Computed values

Calculations on a 2D slab of vanadyl difluoride (VOF$_{2}$) (Imm2) (thickness of 2 layers) with LDA+U yield an ionization potential (IP) of 7.87 eV.

With PBEsol, we obtain for a slab cut parallel to the (110) plane of TaNiGa (ca. 12 Å thick) a workfunction of 4.41 eV.

With r2SCAN+rVV10, we obtain for a neutral Sr vacancy in SrNiSn2Ge (I4mm) (25-atom cell) a DOS within ~0.4 eV of E$_{F}$ of 0.382 states/eV per atom.

With r²SCAN, we obtain for a (1 1 1)-oriented Mn$_{3}$Ir surface (Pm$\bar{3}$m) (4.1 Å thick film) a DOS within ~0.2 eV of E$_{F}$ of 0.528 states/eV per atom, a spin polarization near E$_{F}$ of -27.16 % and a maximum site-projected spin moment of 4.189 Bohr magnetons.

Calculations on AuCu (I4$_{1}$/amd) with LDA yield a DOS within ~0.2 eV of E$_{F}$ of 0.287 states/eV per atom and an avg. Fermi velocity v$_{F}$ of 11.20 10⁵ m/s.

With r²SCAN, we obtain for the v$_{N}^{0}$ defect (site 3 of 3) in Ta$_{4}$WC$_{2}$N$_{3}$ (P3m1) (40 atoms per supercell) a DOS within ~0.4 eV of E$_{F}$ of 0.346 states/eV per atom.

Calculations on the Pb$_{In}$ defect in MgLaAgIn (F$\bar{4}$3m) (sublattice concentration 1/8) with rVV10 (remark: doubtful: it includes the strain energy of another functional's geometry) yield a ΔE$_{sub}$ of 0.11 eV.

With SevenNet-l3i5 (machine-learned potential), we obtain for the v$_{O}^{0}$ defect (next to 4 La) in La$_{3}$Y$_{2}$LuO$_{9}$ (P3m1) (45-atom supercell, elemental reference states) an energy of formation of 6.00 eV.